{"formula": "GeSi2O6", "sg": "C2, no. 5", "case": "(001) biaxial strain, ε = -2%", "xc": "PET-MAD-S 1.6 (machine-learned potential)", "strain energy [meV per atom]": 2.834, "direction-averaged in-plane stress σip (positive for tension) [GPa]": -1.787}
{"formula": "HoCoCd2Ga3", "sg": "P-4m2, no. 115", "case": "(001) biaxial strain, ε = -3%", "xc": "MACE-MPA-0 (machine-learned potential)", "strain energy [meV per atom]": 14.44, "direction-averaged in-plane stress σip (positive for tension) [GPa]": -4.161}
{"formula": "ordered Sn0.125Si0.875C", "sg": "P3m1, no. 156", "case": "strained +4.5% in shear between [0001] and [1-100]", "xc": "DFT (PBE)", "strain energy [meV per atom]": 9.558, "tangential stress [GPa]": 6.073}
{"formula": "HfGeO4", "sg": "I4_1/a, no. 88", "case": "strained +4.5% in shear between [100] and [001]", "xc": "DFT (PBEsol)", "strain energy [meV per atom]": 5.230, "tangential stress [GPa]": 3.610}
{"formula": "HfGe4SiN8", "sg": "R3m", "case": "-1.6% biaxial strain in the (10-10) plane", "xc": "DFT (r2SCAN)", "strain energy [meV per atom]": 8.244, "direction-averaged in-plane stress σip (positive for tension) [GPa]": -7.775}
{"formula": "anatase-type ZrO2", "case": "(110) biaxial strain, ε = -1%", "xc": "rigid-ion Morse (force field)", "strain energy [meV per atom]": 1.880, "direction-averaged in-plane stress σip (positive for tension) [GPa]": -2.119}
{"formula": "Zr2FePt3", "sg": "R-3m, no. 166", "case": "strained +3.6% in shear between [0001] and [1-100]", "xc": "EAM (force field)", "strain energy [meV per atom]": 3.451, "tangential stress [GPa]": 1.813}
{"formula": "Zn2As2O7", "sg": "C2/m, no. 12", "case": "(100) biaxial strain, ε = +1%", "xc": "DFT (PBE)", "strain energy [meV per atom]": 1.248, "direction-averaged in-plane stress σip (positive for tension) [GPa]": 1.776}